TASK on r²SCAN geometries gives crystalline silicon (Fd-3m) with 7.7×10²⁰ cm⁻³ of tellurium impurities occupying 1.56% of the lattice sites (periodic array of neutral dopants, at the undoped r2SCAN lattice, no spin-orbit coupling) (remark: not checked against measurements) a M_rms·V_cell for dopant scattering of electrons (q = 0.58 Å⁻¹, states 0.04 eV from E_c) of 37 eV Å³.
HSE06 on r²SCAN geometries predicts that heavily arsenic-doped 4H-SiC (P6_3mc) with 1.56% carbon-site substitution (7.6×10²⁰ cm⁻³) (periodic array of neutral dopants, site beside 4 Si (hexagonal), at the undoped r2SCAN lattice, site symmetry 3m, no spin-orbit coupling) (remark: not checked against measurements; another form is close in energy, and other methods may prefer it; the Fermi level is uncertain) has a Fermi energy E_F above the conduction-band minimum (CBM) of 0.303 eV.
r2SCAN gives TiNi2Cu in Pmmn (r2SCAN structure, axes a < c < b) a product of bulk resistivity and electron mean free path for current along a, with constant mean free path of 9.03 ×10⁻¹⁶ Ω m², a (ρ₀λ)_b, constant mean free path of 10.1 ×10⁻¹⁶ Ω m², a c-axis ρ₀λ figure of merit in the constant-mean-free-path approximation of 22.1 ×10⁻¹⁶ Ω m² and a resistivity times electron mean free path (same λ for all states, from the directional mean of the conductivity) of 11.7 ×10⁻¹⁶ Ω m².
r²SCAN+rVV10 on rev-vdW-DF2 geometries gives one Sr atom on suspended single-layer 1H-TaS2 containing one Ta vacancy (remark: not checked against measurements; the highest hop lies on one face, not in the crossing; noisy, as this method makes the sheet falsely magnetic) a penetration barrier through the sheet from the most stable site of 1.31 eV.